Computed values

diamond cubic Si (Fd-3m), C on Si's site next to interstitial Fe, net spin 3 μB at charge +1 and 2 μB at charge 0, in a metastable form at charge 0 by r2SCAN meta-GGA (remark: the pair isn't bound at some charges; from an extrapolated curve; such barriers missed their lab check, and real ones can be far lower) -> classical activation energy for hole capture at charge 0, from the CC diagram 0.26 eV
4H-carborundum, B–As complex (B(C)–As(Si)), on the quasi-cubic site of C and the quasi-cubic site of Si, net spin 1 μB at charge +1 and 0 μB at charge 0 by HISS (remark: such barriers missed their lab check, and real ones can be far lower) -> classical activation energy for hole capture at charge 0, from the CC diagram 0.01 eV, Marcus hole-capture barrier, q = 0 0.02 eV
diamond-cubic Ge (Fd-3m), Bi on Ge's site next to P on Ge's site, net spin 1 μB at charge +1 and 0 μB at charge 0 by DD-r2SCAN (remark: one charge is never the lowest (negative U); it has rearranged away from the named sites; one vibration describes it poorly; such barriers missed their lab check, and real ones can be far lower) -> classical activation energy for hole capture at charge 0, from the CC diagram 0.09 eV
theta-aluminium oxide (C2/m), N dopant on an O site (N(O)), O site, CN = 3 (Al), d_avg = 1.79 Å, M = 0 μB (q = +1), 1 μB (q = 0) by HISS (remark: a lower electronic state was found; from an extrapolated curve; such barriers missed their lab check, and real ones can be far lower) -> electron capture barrier E_b (classical, CCD, initial charge state q = +1) 0.06 eV
low quartz (silicon(IV) oxide), Li–C complex (Liᵢ–C(O)), total spin moment of 2 μB in the +1 charge state and 1 μB in the 0 charge state, with a metastable structure in the 0 charge state by HSE06 hybrid DFT (remark: the pair isn't bound at some charges; such barriers missed their lab check, and real ones can be far lower) -> electron capture barrier E_b (classical, CCD, initial charge state q = +1) 1.79 eV, Marcus barrier for electron capture in charge state +1 1.73 eV, classical activation energy for hole capture at charge 0, from the CC diagram 1.02 eV, Marcus hole-capture barrier, q = 0 0.81 eV
gallium monophosphide, Ir dopant on a Ga site (Ir(Ga)), spin state with total moment 1 μB for defect charge +1 and 0 μB for defect charge 0 by r2SCAN meta-GGA (remark: the spin is unsure; from an extrapolated curve; such barriers missed their lab check, and real ones can be far lower) -> classical activation energy for hole capture at charge 0, from the CC diagram 0.11 eV
bixbyite indium sesquioxide, vacancy–Mg complex (V(In)–Mg(In)), at In sites with 6 O neighbors (average 2.18 Å) and 6 O neighbors (average 2.19 Å), spin moment 0 μB in the -2 charge state and 1 μB in the -3 charge state, with the -2 charge state in a metastable structure by r2SCAN meta-GGA (remark: one charge is never the lowest (negative U); a lower electronic state was found; the pair isn't bound at some charges; one vibration describes it poorly; the host also self-traps holes; such barriers missed their lab check, and real ones can be far lower) -> classical activation energy for hole capture at charge -3, from the CC diagram 0.03 eV
indium gallium zinc oxide (P2/m), vacancy–Al complex (V(In)–Al(Zn)), with an ordered cation distribution, In sublattice site surrounded by 6 O at 2.19 Å on average, net spin moment 1 μB when the charge is +1 and 2 μB when it is 0, in a metastable geometry when it is +1 by DD-r2SCAN (remark: the same atoms are lower as another defect; may be a broken-symmetry spin state; one charge is never the lowest (negative U); the spin is unsure; the carrier's state changes on the way, so the curve is extrapolated; from an extrapolated curve; such barriers missed their lab check, and real ones can be far lower) -> electron capture barrier E_b (classical, CCD, initial charge state q = +1) 0.38 eV
rutile germanium oxide, Co dopant on a Ge site (Co(Ge)), spin state with total moment 1 μB for defect charge 0 and 0 μB for defect charge -1 by r2SCAN meta-GGA (remark: a lower electronic state was found; such barriers missed their lab check, and real ones can be far lower) -> electron capture barrier E_b (classical, CCD, initial charge state q = 0) 0.39 eV, Marcus barrier for electron capture in charge state 0 0.42 eV, Marcus hole-capture barrier, q = -1 0.01 eV
tetragonal rutile tin(IV) oxide, Ca dopant on a Sn site (Ca(Sn)), total spin moment of 2 μB in the +2 charge state and 3 μB in the +1 charge state, with a metastable structure in the +2 charge state by HISS (remark: may be a broken-symmetry spin state; the spin is unsure; the carrier's state changes on the way, so the curve is extrapolated; from an extrapolated curve; such barriers missed their lab check, and real ones can be far lower) -> electron capture barrier E_b (classical, CCD, initial charge state q = +2) 0.67 eV
beta-gallia (C2/m), Sr dopant on a Ga site (Sr(Ga)), 6-coordinate Ga site, mean Ga–O bond length 2.00 Å, spin-only moments 2 μB (charge +1) and 1 μB (charge 0), charge 0 in a higher-lying local minimum by r2SCAN meta-GGA (remark: the same atoms are lower as another defect; one charge would lose its carrier to a band; from an extrapolated curve; such barriers missed their lab check, and real ones can be far lower) -> electron capture barrier E_b (classical, CCD, initial charge state q = +1) 2.28 eV, Marcus barrier for electron capture in charge state +1 2.32 eV
HfZrO4 (Pc), Mg on Hf's site next to a vacancy of O, on the O site with 2 Hf + 1 Zr neighbours at a mean 2.11 Å, net spin 1 μB at charge +1 and 0 μB at charge 0 by r2SCAN meta-GGA (remark: one charge is never the lowest (negative U); the host also self-traps holes; from an extrapolated curve; such barriers missed their lab check, and real ones can be far lower) -> classical activation energy for hole capture at charge 0, from the CC diagram 0.20 eV, Marcus hole-capture barrier, q = 0 0.23 eV
monoclinic HfO2 (P21/c), Ti on Hf's site next to interstitial H, net spin 1 μB at charge 0 and 0 μB at charge -1, in a metastable form at charge 0 by HISS (remark: one charge is never the lowest (negative U); a lower electronic state was found; one vibration describes it poorly; the host also self-traps holes; such barriers missed their lab check, and real ones can be far lower) -> classical activation energy for hole capture at charge -1, from the CC diagram 0.84 eV, Marcus hole-capture barrier, q = -1 0.43 eV
tetragonal strontium titanium oxide, Os dopant on a Ti site (Os(Ti)), spin state with total moment 2 μB for defect charge 0 and 1 μB for defect charge -1 by HISS (remark: depends on the cell's size; may include a distortion of the host itself; from an extrapolated curve; such barriers missed their lab check, and real ones can be far lower) -> classical activation energy for hole capture at charge -1, from the CC diagram 2.31 eV
gallium mononitride, F–As complex (F(N)–As(N)), total spin moment of 0 μB in the +2 charge state and 1 μB in the +1 charge state, with a metastable structure in the +2 charge state by HSE06 hybrid DFT (remark: one charge is never the lowest (negative U); from an extrapolated curve; such barriers missed their lab check, and real ones can be far lower) -> electron capture barrier E_b (classical, CCD, initial charge state q = +2) 0.06 eV, Marcus barrier for electron capture in charge state +2 0.06 eV, Marcus hole-capture barrier, q = +1 0.22 eV
zinc blende Si₀.₅Ge₀.₅, O–H complex (Oᵢ–Hᵢ), ordered-alloy cell, spin magnetization 0 μB with defect charge +1 and 1 μB with defect charge 0, defect charge +1 taken in a metastable atomic arrangement by DD-r2SCAN (remark: one charge is never the lowest (negative U); the carrier moves to other atoms on the way, and a lower barrier may exist; one vibration describes it poorly; such barriers missed their lab check, and real ones can be far lower) -> classical activation energy for hole capture at charge 0, from the CC diagram 0.05 eV
magnesium monoxide, vacancy on the O sublattice (V(O)), spin state with total moment 1 μB for defect charge +1 and 0 μB for defect charge 0 by HSE06 hybrid DFT (remark: such barriers missed their lab check, and real ones can be far lower) -> electron capture barrier E_b (classical, CCD, initial charge state q = +1) 0.57 eV, Marcus barrier for electron capture in charge state +1 0.50 eV, classical activation energy for hole capture at charge 0, from the CC diagram 1.39 eV, Marcus hole-capture barrier, q = 0 1.35 eV
baddeleyite (zirconium oxide), Ag dopant on a Zr site (Ag(Zr)), spin state with total moment 0 μB for defect charge +1 and 1 μB for defect charge 0 by DD-r2SCAN (remark: the same atoms are lower as another defect; the spin is unsure; one charge is never the lowest (negative U); the carrier changes its orbital on the way; one vibration describes it poorly; from an extrapolated curve; such barriers missed their lab check, and real ones can be far lower) -> electron capture barrier E_b (classical, CCD, initial charge state q = +1) 0.05 eV
anatase titanium(IV) oxide (I4₁/amd), Mg dopant on a Ti site (Mg(Ti)), spin state with total moment 1 μB for defect charge +1 and 0 μB for defect charge 0 by r2SCAN meta-GGA (remark: the same atoms are lower as another defect; the host also self-traps holes; from an extrapolated curve; such barriers missed their lab check, and real ones can be far lower) -> classical activation energy for hole capture at charge 0, from the CC diagram 0.17 eV, Marcus hole-capture barrier, q = 0 0.20 eV
aluminium nitride, Sb dopant on a N site (Sb(N)), spin state with total moment 1 μB for defect charge +1 and 0 μB for defect charge 0 by HISS (remark: the carrier changes its orbital on the way; from an extrapolated curve; such barriers missed their lab check, and real ones can be far lower) -> classical activation energy for hole capture at charge 0, from the CC diagram 0.85 eV
zinc monoxide, vacancy–S complex (V(O)–S(O)), spin state with total moment 1 μB for defect charge +1 and 0 μB for defect charge 0 by HISS (remark: one charge is never the lowest (negative U); such barriers missed their lab check, and real ones can be far lower) -> electron capture barrier E_b (classical, CCD, initial charge state q = +1) 0.01 eV, Marcus barrier for electron capture in charge state +1 0.01 eV, classical activation energy for hole capture at charge 0, from the CC diagram 0.22 eV, Marcus hole-capture barrier, q = 0 0.15 eV
sinoite (disilicon dinitride oxide), C dopant on a N site (C(N)), spin state with total moment 0 μB for defect charge +1 and 1 μB for defect charge 0 by r2SCAN meta-GGA (remark: a lower electronic state was found; one charge would lose its carrier to a band; such barriers missed their lab check, and real ones can be far lower) -> classical activation energy for hole capture at charge 0, from the CC diagram 0.37 eV, Marcus hole-capture barrier, q = 0 0.36 eV
beta-trisilicon tetranitride (P6₃/m), H–Al complex (Hᵢ–Al(Si)), total spin moment of 0 μB in the 0 charge state and 1 μB in the -1 charge state, with a metastable structure in the -1 charge state by HISS (remark: one charge is never the lowest (negative U); from an extrapolated curve; such barriers missed their lab check, and real ones can be far lower) -> electron capture barrier E_b (classical, CCD, initial charge state q = 0) 0.28 eV, Marcus barrier for electron capture in charge state 0 0.31 eV